Simulation summary

FePt<sub>3</sub>Ni<sub>4</sub> (space group Immm) | PBEsol+SOC | DOS near E<sub>F</sub> (about ±0.2 eV) 1.174 states/eV per atom | maximum local spin moment 3.032 μ_B | maximum on-site orbital magnetic moment (absolute value) 0.089 μ_B
Z phase (NbCrN), +0.8% biaxial strain in the (100) plane | revTPSS | calculated band gap E<sub>g</sub> 0.00 eV
Zr<sub>3</sub>NO (space group R-3) | DFT (r2SCAN) | unit-cell edge length a 5.642 Å | unit-cell parameter c 15.71 Å | theoretical density 6.987 g/cm³ | mean NN distance 2.252 Å | shortest N–X distance (X in the first shell) 2.244 Å | d<sub>max</sub> from N to its first coordination shell 2.287 Å
Si<sub>2</sub>H<sub>2</sub>Cl<sub>4</sub> (space group P2<sub>1</sub>/c), +1.5% uniaxial strain along [001], other dimensions held | DFT (LDA) (remark: doubtful) | m<sub>h</sub>* (harmonic average over directions) 6.576 m0
Co4AuGa5 (space group P4/mmm) | SevenNet-l3i5 (machine-learned potential) (remark: without LO-TO splitting) | highest-frequency Γ mode without LO–TO splitting 240 cm-1
K3CeSb2S8 (space group P21/c) | PBEsol+SOC (remark: doubtful: the gap is so narrow that the bands may be crossed or inverted) | calculated band gap E<sub>g</sub> 0.03 eV
HfTiVSe<sub>6</sub> (space group Cm) | vdW-DF-C09 | magnetization M 0.13 μ_B/atom
ordered Mg<sub>0.5</sub>Zn<sub>0.5</sub>Se (space group P3m1) | DFT (LDA) | electron effective mass m* 0.12 m0